First-principles data

trigonal Bi<sub>4</sub>Sb<sub>2</sub>Se<sub>3</sub> in No. 164
functional: DFT (LDA)
hole mass (harmonic mean over directions): 0.141 m_e

monoclinic Te in No. 15
functional: rev-vdW-DF2
remark: doubtful: the gap is so narrow that the bands may be inverted
hole mass (harmonic mean over directions): 0.755 m_e
experiment: Te (P3121): hole mass = 0.19 m_e

β-tetrathiafulvalene (C<sub>6</sub>H<sub>4</sub>S<sub>4</sub>), under an applied pressure of 1 GPa
functional: r2SCAN+rVV10
hole mass (harmonic mean over directions): 2.022 m_e

monoclinic C<sub>4</sub>O<sub>2</sub>Se<sub>4</sub> in No. 14
functional: EV93
hole mass (harmonic mean over directions): 4.218 m_e

LaTiNO2 in Pmma
functional: mBJ
hole mass (harmonic mean over directions): 0.637 m_e

trigonal BeSe<sub>2</sub>TeZn<sub>2</sub> in No. 156
functional: DFT (r2SCAN)
hole mass (harmonic mean over directions): 0.315 m_e

trigonal ordered Ga<sub>0.75</sub>Al<sub>0.25</sub>P<sub>0.25</sub>As<sub>0.75</sub> in No. 156, ε<sub>biax</sub> = +2% in the (10-10) plane
functional: r2SCAN+D3(BJ)
hole mass (harmonic mean over directions): 0.191 m_e

CaOF in C2/m, +3.6% biaxial strain in the (001) plane
functional: DFT (LDA)
remark: doubtful
hole mass (harmonic mean over directions): 6.901 m_e